compound & space group & functional & remark & energy of formation [eV/atom] \\
\hline
Ag2PbSTe2 & Cmc21 & PET-OMat-S (machine-learned potential) & - & -0.1 \\
ordered In0.25Ga0.75As0.5Sb0.5 & Amm2 & hybrid DFT (HSE06) & doubtful: it includes the strain energy of another functional's geometry & -0.3 \\
Cd5LiPd2 & Cmmm & hybrid DFT (HSE06) & doubtful: it relaxed to a cell whose proportions differ from the given one's by over 8% & -0.4 \\
Ba4HIN2 & R-3m & AM05 & - & -1.0 \\
ordered Hf0.5Zr0.5S1.5Te0.5 & P3m1 & r2SCAN+D3(BJ) & - & -1.6 \\
B2BaLuO6 & R-3 & DFT (r2SCAN) & - & -2.9 \\
KGaSiS4 & I-4 & DFT (r2SCAN) & - & -1.0 \\
CdPb4S6Sn & P-3m1 & PET-MAD-S 1.6 (machine-learned potential) & - & -0.7 \\
AgAlCd2O4 & I-42m & DFT (r2SCAN) & - & -1.6 \\
AtLi & F-43m & PET-MAD-S 1.6 (machine-learned potential) & - & -1.3 \\
AsCa3I2MgP & Pm & DFT (PBEsol) & - & -1.4 \\
KO2Y & P63/mmc & MACE-MPA-0 (machine-learned potential) & - & -2.9 \\
IrPt3Si2 & P-4m2 & PET-MAD-S 1.6 (machine-learned potential) & - & -0.8 \\
CdPb2Se6Sn3 & C2/m & BLYP & - & -0.5 \\
ScPt2In & P63/mmc & WC & doubtful: it includes the strain energy of another functional's geometry & -0.9 \\
As2LiTi6 & P-62m & mBEEF & - & -0.4 \\